According to DFT-r2SCAN, the (110) surface of M-type LuTaO4 (C2/c) (ending in LuO over O) has a surface formation energy of 1.2 J/m2.
According to DFT-r2SCAN, CoPd2Pt(001) (P4mm) (top layer Pd, then Pt and, on the other side, top layer Pd, then Co) has a mean surface excess energy per unit area of 1.60 J/m2 and a half the trace of the mean surface stress tensor (tensile positive) of 1.7 N/m.
According to r²SCAN+rVV10, a self-trapped electron in orthorhombic SiS2 (Ibam) (remark: no self-trapped carrier was found) has an energy gain of the trapped state over the delocalized state of 0.00 eV.
At the r²SCAN+rVV10 with HSE06 band edges level, a strontium-site vacancy (V_Sr) in Sr3GeO (Pnma) (Wyckoff site 4c, atomic coordinates 0.01, 0.25, 0.06) (remark: From another starting structure this defect rearranged the whole cell, so a lower form exists, its energies are upper limits, and its levels may be wrong) shows a (0/−) defect level above the top of the valence band of 0.01 eV, a (0/−) defect level below the bottom of the conduction band of 0.73 eV, a (−/2−) defect level above the top of the valence band of 0.02 eV and a (−/2−) defect level below the bottom of the conduction band of 0.71 eV.
At the DFT-r2SCAN level, a statistically disordered mixed crystal of LaCu0.5Rh1.5Si2 (I4/mmm) shows an energy of mixing of 34.9 meV/atom, a solid-solution interaction parameter W of 0.465 eV per shared site, a ρ of 7.24 g cm⁻³ and an excess volume over the linear Vegard interpolation between end members of 0.1 %.
According to r²SCAN with HSE06 band edges, europium at the calcium position (Eu_Ca) in Ca3AsN (Pnma) (Wyckoff site 4c, atomic coordinates 0.01, 0.25, 0.04) has a zero-phonon energy for electron capture at a centre of charge +1 of 0.88 eV, a lattice relaxation energy for electron capture by the +1 charge state of 0.43 eV, an average phonon energy for electron capture in charge state +1 of 45 meV, a HR factor S, lower limit (e⁻ capture, charge state +1) of 9.6, a classical barrier for electron capture by multiphonon emission at a center of charge +1 of 0.12 eV and a vertical emission energy for radiative electron capture by the +1 state of 0.45 eV.
According to r²SCAN with HSE06 band edges, a zinc-site vacancy (V_Zn) in Zn2GaPN4 (I-4) (equilibrated with the material's decomposition phases, lattice site 2c (0, 0.5, 0.25)) (remark: further charges may be stable) has a formation energy E_f of the defect with charge +2 for a Fermi level at the top of the valence band of 5.51 eV, a formation energy E_f of the defect with charge -1 for a Fermi level at the top of the valence band of 5.77 eV and a formation energy E_f of the defect with charge -2 for a Fermi level at the top of the valence band of 7.20 eV.
At the DFT-HSE06 level, a (110) slab of santarosaite (CuB2O4) (top layer O, then B, from the bulk band edges) shows an ionization potential of 8.7 eV.
At the DFT-r2SCAN level, monoclinic CuF2 (P21/c) shows a formation energy from the elements of -1.8 eV/atom. As measured, CuF2 (P21/c) has a formation enthalpy of -549.2 kJ/mol (298 K).
According to r²SCAN+rVV10, Yb(OH)2Cl (Pnma) has an exfoliation energy per unit area of 50.5 meV/Å², an exfoliation energy of 91 meV/atom, a single-layer ionisation potential of 7.54 eV and a monolayer electron affinity of 6.84 eV.
At the r²SCAN with HSE06 band edges level, chlorine at the oxygen position (Cl_O) in gamma-BiB3O6 (4e site (0.23, 0.58, 0.94)) (remark: further charges may be stable) shows an emission FWHM at 300 K for hole capture in charge state 0 of 0.69 eV.
At the DFT-r2SCAN level, Ba2ZnO3 (C2/c) shows a formation energy from the elements of -2.5 eV/atom.
According to DFT-HSE06, an aluminum-site vacancy (V_Al) in zincblende AlSb (remark: further charges may be stable) has a FWHM at 300 K of the luminescence from electron capture by a centre of charge -1 of 0.25 eV.
At the r²SCAN with HSE06 band edges level, O vacancy in Ca2PdO4 (Pbam) (site 4g at 0.21 0.05 0, in equilibrium with the phases into which the crystal would decompose) (remark: further charges may be stable) shows a formation energy E_f of the defect with charge +1 for a Fermi level at the top of the valence band of 2.14 eV, a formation energy E_f of the defect with charge 0 for a Fermi level at the top of the valence band of 2.00 eV, a formation energy E_f of the defect with charge -1 for a Fermi level at the top of the valence band of 3.65 eV and a formation energy E_f of the defect with charge -2 for a Fermi level at the top of the valence band of 5.98 eV.
At the r²SCAN+U level, the (110) surface of MnSb2O4 (P42/mbc) (ending in O over Sb and O) shows a surface formation energy of 0.3 J/m2.
At the DFT-HSE06 level, the (010) surface of ZnSeO3 (Pbca) (ending in O over Se, from the bulk band edges) shows an electron affinity of 1.6 eV.